Calculations on P trapped at a vacancy of Ru in Ru2Al3 (I4/mmm) with PBEsol on rescaled r2SCAN geometries (remark: not checked against measurements) yield a base-10 logarithm of the number of vacancies per host atom needed to bind half of the phosphorus atoms at 100 °C of -58.9, a base-10 logarithm of the number of vacancies per host atom needed to bind half of the phosphorus atoms at 400 °C of -33.0 and a base-10 logarithm of the number of vacancies per host atom needed to bind half of the phosphorus atoms at 800 °C of -21.0. Calculations on phosphorus trapped by the rhodium vacancy in intermetallic RhAl (Pm-3m, no. 221) with PBEsol on rescaled r2SCAN geometries (remark: not checked against measurements; the small cell strains the interstitial, raising its energy) yield a base-10 logarithm of the number of vacancies per host atom needed to bind half of the phosphorus atoms at 100 °C of -55.3, a base-10 logarithm of the number of vacancies per host atom needed to bind half of the phosphorus atoms at 400 °C of -30.7 and a base-10 logarithm of the number of vacancies per host atom needed to bind half of the phosphorus atoms at 800 °C of -19.4.